{"compound": "diamond cubic Si", "space_group": "Fd-3m", "system": "S on Si's site next to interstitial O, charge +1, C1 symmetry", "method": "r²SCAN", "average O–Si bond length (2 bonds of the defect O, 64-site supercell, single k-point) [Å]": 1.620, "average S–Si bond length (2 bonds of the defect S, 64-site supercell, single k-point) [Å]": 2.282, "total magnetic moment (spin contribution) [μB]": 1}
{"compound": "clean RuAl(110) slab", "system": "P atom (in HP; bonded to H, and to 2 Ru of the surface) of reacted PH3 (split into HP (on Ru) and 2 × H (on Ru)), adsorption density 1.00 nm⁻²", "method": "r2SCAN+rVV10", "remark": "other products may be lower", "P-H bond distance [Å]": 1.43, "bond length between adsorbate P and surface Ru [Å]": 2.20, "z coordinate relative to the highest non-hydrogen atom of the slab without adsorbate [Å]": 1.7}
{"compound": "perovskite SrTiO3 with 1 Sr for Ti and 1 O vacancy in 8 formula units", "system": "lowest arrangement found, stress-free, space group P1", "method": "r2SCAN+rVV10", "remark": "not checked against measurements", "calculated Eg [eV]": 2.64}
{"compound": "HfI4 adsorbed on hydroxylated monoclinic HfO2(-111), with 2.3 terminal OH and 2.3 bridging OH per nm²", "system": "coverage 0.76 per nm², intact", "method": "r2SCAN+rVV10", "remark": "at best metastable, as a reacted form is lower in r2SCAN+rVV10; a bond of the surface opens", "surface deformation energy [eV]": 2.40, "ΔE_def of the adsorbate [eV]": 2.28, "interaction energy between the distorted adsorbate and distorted surface [eV]": -7.60, "nonlocal vdW term of the adsorption energy [eV]": -0.86, "change in zero-point vibrational energy on adsorption [eV]": 0.02, "highest-frequency harmonic mode of the adsorbate [cm-1]": 190}